adsorbate-free ZnO(10$\bar{1}$0) (wurtzite), recoil ejection of Zn from the surface, cell 1.34 nm², 0 K, Zn lying 0.34 Å below the highest atom (3 Zn-O bonds to the surface) recoiling with 9.671 eV at 25° from the outward normal, azimuth random and open, single trajectory
functional: r²SCAN molecular dynamics
force pulling the Zn back (at 141.49 fs): 0.22 eV/Å
force pulling the Zn back (at 180.09 fs): 0.19 eV/Å

gas-phase dissociative ionization e⁻ + Pd(MeCp)(allyl) → Pd(allyl)⁺ + MeCp + 2 e⁻
functional: r²SCAN-D4//ωB97X-D3(BJ)
remark: not checked against measurements
thermochemical threshold energy at 0 K: 9.52 eV

SiO$_{2}$/Si$_{3}$N$_{4}$ interface, N atom (bonded to 3 Si at 1.67 to 1.75 Å; bonded to the added Si; 6.4 Å into the amorphous Si3N4 from the other interface) at interstitial Si (charge +2; 6.8 Å into the amorphous Si3N4 from the interface) in a stack
functional: r²SCAN ΔSCF on HSE06 geometries
remark: atoms' shifts narrowly missed their lab check; one small model of the interface; includes a wider rearrangement of the stack; a bond of the stack has broken; not converged with the cell's size
core-level N 1s binding-energy shift (relative to the same atom without the defect): 0.54 eV

Ga vacancy with added 2 H near the interface of Si3N4 on the polar faces of Al0.25Ga0.75N, cation-polar (0001) Al$_{0.25}$Ga$_{0.75}$N/Si$_{3}$N$_{4}$ interface #1, site 3.2 Å into Al$_{0.25}$Ga$_{0.75}$N
functional: HSE06 hybrid DFT
remark: one site in one model
net spin moment (charge state +1): 0.00 μB

hydroxylated α-Al2O3(0001), with 15.3 bridging OH per nm², band of the O-H stretch of hydrogen-bonded OH bonded to two Al (the higher in wavenumber of 2 such; one mode per cell) at the reacting site after the step O-H* + (O)2MoF4* → (O)3MoF3* + HF (earlier: MoF6 binds at O-H and loses F as HF, then the grafted group loses F as HF to another O-H), 1.4 nm² cell
functional: r²SCAN+rVV10
remark: such values missed their lab check in r2SCAN+rVV10; the product may have lower forms; rough for a hydrogen-bonded group
anharmonic wavenumber (Morse estimate): 3396 cm-1

a C vacancy near the interface of SiO2 on 4H-SiC(1-100), 2.0 Å into the 4H-SiC from interface 1, at a site bonded to 4 Si
functional: HISS
remark: one site in one model; the defect moves or rebonds away from this site; the same calculation in HSE06 missed its lab check
transition level above valence band of 4H-SiC (+1/0): 2.51 eV

β-silicon nitride, Rh interstitial, charge -2, spin 1/2, about C3h symmetry, nucleus: Si with 4 N at 1.77 to 1.85 Å and 1 Rh at 2.47 Å, 2.47 Å from the atom with the most spin, mean of 3 alike
functional: PBEsol on HSE06 geometries
remark: this charge is never the stable one; the isotropic part lacks core polarization
isotropic ²⁹Si hyperfine coupling a: -23.7 MHz
axial ²⁹Si hyperfine coupling b (A∥ = a + 2b): -5.14 MHz

monoclinic ZrO2 (P21/c), C on O's site, on the O site with 3 Zr neighbours at a mean 2.09 Å, net spin 2 μB at charge +2 and 1 μB at charge +1, in a metastable form at charge +1
functional: DD-r²SCAN
remark: one charge is never the lowest (negative U); the spin is unsure
transition level above valence band (+2/+1): 3.44 eV
transition level below conduction band (+2/+1): 2.57 eV

layered hexagonal (held flat) ZnO with Na on 4.17% of the cation sites and Ga on 4.17% of the cation sites, stress-free, one quasi-random Zn44Na2Ga2O48 cell
functional: HSE06 on r²SCAN+rVV10 geometries
remark: not checked against measurements
energy relative to the wurtzite phase: 120.5 meV per formula unit

the reaction MoCp(CO)2(NO)* → Mo(CO)2(NO)* + (Cp)* on Mo(321) precovered with 10.8 NH per nm², 1.67 nm² cell
functional: harmonic transition-state theory on optB88-vdW//rev-vdW-DF2
remark: the same calculation in rev-vdW-DF2 missed its lab check on clean surfaces' barriers; the surface itself rearranges; an adsorbed state may be short-lived; it may split as it lands; the barrier may be far too high, as the path may not begin at the reactant's lowest pose; only an estimate, as no saddle converged; may be too fast, as any rise to the separated fragments isn't counted
log10 of the forward rate constant in s⁻¹ (200 °C): -10.8
log10 of the forward rate constant in s⁻¹ (300 °C): -6.7
log10 of the forward rate constant in s⁻¹ (400 °C): -3.8

bare Ir(111), band of the bend of CH bonded to two C and Ir (mixed with the C-C stretch of CH bonded to two C and Ir; the highest in wavenumber of 5 such; 2 modes per cell) at the reacting site before the step C5H5* + H* → CpH (earlier: CpH dissociates at a bond to H), 1.0 nm² cell
functional: r²SCAN+rVV10
remark: such values missed their lab check in r2SCAN+rVV10
harmonic wavenumber of the band's lowest mode: 1362 cm-1
harmonic wavenumber of the band's highest mode: 1397 cm-1

hafnium disilicide (HfSi$_{2}$) (Cmcm), free-standing wire, 0.41 nm across and running along [001],, 3-atom HfSi$_{2}$ repeat unit, axial transport at 300 K
functional: r2SCAN meta-GGA
remark: not checked against measurements; magnetic here, unlike the bulk, perhaps spuriously; functionals differ widely on its moments; another spin state competes; very sensitive to the Fermi level
ballistic conductance (Fermi level shifted by -0.2 eV): 1.32 G₀
ballistic conductance (Fermi level shifted by -0.1 eV): 1.26 G₀
ballistic conductance (Fermi level shifted by +0.1 eV): 0.570 G₀
ballistic conductance (Fermi level shifted by +0.2 eV): 0.505 G₀